DFT results

optB88-vdW on rev-vdW-DF2 geometries predicts that an ordered monolayer of the amine C10H6F17N (R-NH2 → RNH2*, R = 1H,1H,2H,2H-perfluorodecyl) on bare Cu(100) (2.25 molecules per nm², 1 per cell) (remark: not checked against measurements; noisy by about 0.05 eV) has a substrate work function before coating of 4.85 eV.